First-principles data

r2SCAN+rVV10 predicts that C2H6N6O2 [Cc, no. 9] has a volume of 9 Å³ per atom. r2SCAN+rVV10 gives LaAc2ThP4 [P2/m, no. 10] a volume of 28 Å³ per atom. r2SCAN+U+rVV10 predicts that LiFe3Cl8 [C2/m, no. 12] has a volume of 21 Å³ per atom. r²SCAN predicts that VCu2Au3 [P4/mmm, no. 123] has a volume of 15 Å³ per atom. r2SCAN+rVV10 predicts that K2PbCl8 [C2/m, no. 12] has a volume of 32 Å³ per atom. r2SCAN+U+rVV10 predicts that CsNaMnCl4 [P21/m, no. 11] has a volume of 29 Å³ per atom. r²SCAN gives Fe6Rh5Pd [Immm] a volume of 13 Å³ per atom. r²SCAN gives ordered BiIn0.5Ga0.5O3 [P21/c, no. 14] a volume of 13 Å³ per atom.